FeGa2 [Fddd]; DFT-HSE06; hole conductivity effective mass (directional harmonic mean) 0.208 m_0
In4AsP3 [Cm]; DFT-PBEsol; hole conductivity effective mass (directional harmonic mean) 0.089 m_0; G_VRH 30.22 GPa; Young's modulus (Voigt–Reuss–Hill average) 78.26 GPa; Voigt-Reuss-Hill Poisson ratio ν_VRH 0.295; HV (empirical estimate) 4.563 GPa
LaAlTa2O8 [Imm2]; DFT-PBEsol; hole conductivity effective mass (directional harmonic mean) 1.277 m_0; G_VRH 45.85 GPa; Young's modulus (Voigt–Reuss–Hill average) 125.0 GPa; Voigt-Reuss-Hill Poisson ratio ν_VRH 0.363; vL (polycrystal) 5.548 km/s
AgZnAlS3 [Cm]; DFT-PBEsol; hole conductivity effective mass (directional harmonic mean) 1.154 m_0; G_VRH 25.63 GPa; Young's modulus (Voigt–Reuss–Hill average) 69.03 GPa; Voigt-Reuss-Hill Poisson ratio ν_VRH 0.346; vL (polycrystal) 5.186 km/s
K3LuTa2O8 [P-3m1]; DFT-r2SCAN (remark: doubtful); hole conductivity effective mass (directional harmonic mean) 4.023 m_0
ScTlSSe [P-6m2]; DFT-PBEsol; hole conductivity effective mass (directional harmonic mean) 0.267 m_0; G_VRH 29.89 GPa; Young's modulus (Voigt–Reuss–Hill average) 75.54 GPa; elastic stiffness coefficient c11 89.20 GPa; elastic stiffness coefficient c12 31.06 GPa
CdSnGeO5 [C2/c]; DFT-PBEsol (remark: doubtful); hole conductivity effective mass (directional harmonic mean) 3.097 m_0
Sc2InAlN4 [R3m]; mTASK; hole conductivity effective mass (directional harmonic mean) 0.603 m_0
Si2GeSSe5 [P3m1]; DFT-r2SCAN; hole conductivity effective mass (directional harmonic mean) 0.394 m_0
Pb2LaTaO6 [R-3]; DFT-r2SCAN (remark: doubtful); hole conductivity effective mass (directional harmonic mean) 0.882 m_0
SnZnSe2 [Cm]; DFT-r2SCAN; hole conductivity effective mass (directional harmonic mean) 0.610 m_0
LiTiPdGa [F-43m]; AM05; hole conductivity effective mass (directional harmonic mean) 1.028 m_0